First-principles data

clean GaAs(001)-c(4×4)β, reaction Si2H6(g) → SiH3* + SiH3* (dissociative adsorption) at the two atoms of one dimer (bare As and bare As), the dimer is the middle one of its block, 1.28 nm² cell by RPBE//r²SCAN+rVV10 (remark: not checked against measurements) → E_ads before reaction (negative = bound) 0.34 eV
α-cristobalite SiO2(101) with 4.9 single silanols per nm², etch step (*O)3Si(SH) + HCl(g) → (*O)2SiCl(SH) + *OH (HCl breaking the Si-O back bond), 1.63 nm² cell by r²SCAN+rVV10 (remark: not checked against measurements) → adsorption energy E_ads before reaction (negative = exothermic) -0.41 eV, energy of reaction (infinitely separated reactants to product) 0.92 eV, E(product) − E(separated reactants) at the best site found 0.06 eV
H-covered Si(001)-2×1 with unrebonded SB steps, reaction BCl3(g) + H* → BCl2* + HCl(g) (exchange with a surface group; the two bonds swap partners) at a surface Si atom at a step's edge, lateral cell area of 4.73 nm² by HSE06-D3(BJ)//r²SCAN+rVV10 (remark: not checked against measurements) → E_ads before reaction (negative = bound) -0.39 eV, reaction energy after desorption of the gaseous product, relative to the separated reactants 0.45 eV, energy of reaction from isolated reactants to adsorbed products, before any product desorbs 0.24 eV, desorption energy of the volatile product 0.22 eV
H-terminated Ge(001)-(2×1), reaction BCl3(g) + H* → BCl2* + HCl(g) (exchange with a surface group; the two bonds swap partners) at a surface Ge atom, lateral cell area of 2.56 nm² by HSE06-D3(BJ)//r²SCAN+rVV10 (remark: not checked against measurements) → E_ads before reaction (negative = bound) -0.43 eV, reaction energy after desorption of the gaseous product, relative to the separated reactants 0.37 eV, energy of reaction from isolated reactants to adsorbed products, before any product desorbs 0.14 eV, desorption energy of the volatile product 0.22 eV
clean β-Si3N4(0001) surface, etch step *Si + *NH2 + HCl(g) → *Si-Cl + NH3(g) (HCl turning NH2 into NH3; once the site has reacted with 2 HCl), 1.50 nm² slab model by RPBE//r²SCAN+rVV10 (remark: not checked against measurements; the surface is metastable, as it has a lower form) → adsorption energy E_ads before reaction (negative = exothermic) -0.13 eV, relative energy of the separated products (separated reactants = 0) -0.42 eV, ΔE_rxn from isolated reactants to adsorbed products (before desorption) -1.52 eV, E_des of the gaseous product 1.10 eV
otherwise H-covered 4H-SiC(000-1), reaction H(g) + SiH3* → SiH2* + H2(g) (abstraction by a radical) at a surface C atom, a neighbouring C bears H, 0.98 nm² cell by rev-vdW-DF2//r²SCAN+rVV10 (remark: not checked against measurements) → adsorption energy E_ads of the reactant (negative = exothermic) -0.09 eV, ΔE from infinitely separated reactants to infinitely separated products -0.83 eV, E(adsorbed products before desorption) − E(separated reactants) -0.89 eV, energy of desorption of the volatile reaction product 0.06 eV
(001)-(2×1) surface of Si0.75Ge0.25 strained to silicon (−1.0%), hydrogen-terminated away from the reaction site, reaction B2H6(g) → BH3* + BH3(g) (dissociative adsorption) at the two atoms of one dimer (bare Ge and bare Ge), lateral cell area of 2.36 nm² by RPBE//r²SCAN+rVV10 (remark: not checked against measurements; one random arrangement of the alloy) → E_ads before reaction (negative = bound) 0.08 eV, reaction energy after desorption of the gaseous product, relative to the separated reactants 0.93 eV
Cl-terminated Ge(001)-(2×1), reaction SiH4(g) + Cl* → H* + SiH3Cl(g) (exchange with a surface group; the two bonds swap partners) at a surface Sn atom next to Ge, lateral cell area of 2.56 nm² by ωB97M-V//r²SCAN+rVV10 (remark: not checked against measurements) → E_ads before reaction (negative = bound) -0.25 eV, reaction energy after desorption of the gaseous product, relative to the separated reactants -0.14 eV, energy of reaction from isolated reactants to adsorbed products, before any product desorbs -0.38 eV, desorption energy of the volatile product 0.24 eV
(0001) LaF3 surface, ligand transfer F* + TiCl4 → Cl* + TiFCl3, which hands Cl to a top La atom (originally bonded to 9 F), A = 1.33 nm² per surface cell by HSE06-D3(BJ)//r²SCAN+rVV10 (remark: not checked against measurements) → E_ads before reaction (negative = bound) -1.43 eV
H-terminated Si(001)-(2×1), reaction Ge2H6(g) + H* → GeH3* + GeH4(g) (exchange with a surface group; the molecule's Ge atom gives one of its own H atoms to the leaving group, and takes the surface's) at a surface Ge atom next to Ge, lateral cell area of 2.36 nm² by HSE06-D3(BJ)//r²SCAN+rVV10 (remark: not checked against measurements) → E_ads before reaction (negative = bound) -0.54 eV, reaction energy after desorption of the gaseous product, relative to the separated reactants -0.37 eV, energy of reaction from isolated reactants to adsorbed products, before any product desorbs -0.69 eV, desorption energy of the volatile product 0.32 eV
hydroxylated ZrO2 (monoclinic) (-111), 4.5 bridging OH/nm^2, reaction O-Zr(C5H5)(NMe2)2* + H2O → O-Zr(C5H5)(NMe2)(OH)* + HNMe2 (co-reactant's ligand exchange; following O-H* + ZrCp(NMe2)3 → O-Zr(C5H5)(NMe2)2* + HNMe2; the grafted Zr is bonded to two O of the surface), lateral cell area of 1.33 nm² by rev-vdW-DF2//r²SCAN+rVV10 (remark: not checked against measurements) → E_ads before reaction (negative = bound) -1.04 eV, reaction energy after desorption of the gaseous product, relative to the separated reactants -1.05 eV, energy of reaction from isolated reactants to adsorbed products, before any product desorbs -0.23 eV
(01-12) surface of α-AlF3 at its hexacoordinate site, ligand transfer F* + AlCl(CH3)2 → Cl* + AlF(CH3)2, which hands Cl to a top Al atom (originally bonded to 6 F), A = 1.92 nm² per surface cell by ωB97M-V//r²SCAN+rVV10 (remark: not checked against measurements) → E_ads before reaction (negative = bound) -2.29 eV, ΔE_r from isolated reactants to desorbed products 0.10 eV, energy of reaction from the isolated reactants to the adsorbed products, without desorption -2.69 eV, energy to desorb the gaseous product 2.79 eV
(100) LiF surface, ligand transfer F* + HCl → Cl* + HF, which hands Cl to a top Li atom (originally bonded to 5 F), A = 1.18 nm² per surface cell by RPBE//r²SCAN+rVV10 (remark: not checked against measurements) → E_ads before reaction (negative = bound) -0.05 eV, ΔE_r from isolated reactants to desorbed products 0.46 eV, energy of reaction from the isolated reactants to the adsorbed products, without desorption 0.25 eV, energy to desorb the gaseous product 0.21 eV
amorphous Al2O3 with 7.2 F/nm², ligand transfer F* + TiCl4 → Cl* + TiFCl3, which hands Cl to a top Al atom (originally bonded to 2 O and 2 F), A = 1.11 nm² per surface cell by rev-vdW-DF2//r²SCAN+rVV10 (remark: not checked against measurements; one patch of a glass that a learned potential made; the surface is metastable, as it has a lower form) → E_ads before reaction (negative = bound) -0.70 eV, ΔE_r from isolated reactants to desorbed products 0.04 eV, energy of reaction from the isolated reactants to the adsorbed products, without desorption -0.71 eV, energy to desorb the gaseous product 0.75 eV
clean (2×2)-reconstructed GaN(000-1) with gallium adatoms, reaction N2H4(g) → NH2* + NH2* (dissociative adsorption; NH2 goes to the N rest atom and NH2 to the Ga adatom) at an adatom and the nearest rest atom (bare Ga and bare N), lateral cell area of 1.05 nm² by rev-vdW-DF2//r²SCAN+rVV10 (remark: not checked against measurements) → E_ads before reaction (negative = bound) -1.62 eV, E_rxn (product vs. separated reactants) -2.69 eV
bare Ir(111) facet, reaction H2 → H* + H* (dissociative adsorption), lateral cell area of 1.02 nm² by RPBE//r²SCAN+rVV10 (remark: not checked against measurements) → E_ads before reaction (negative = bound) 0.03 eV, E_rxn (product vs. separated reactants) -0.47 eV, E(product, best site found) − E(separated reactants) -0.60 eV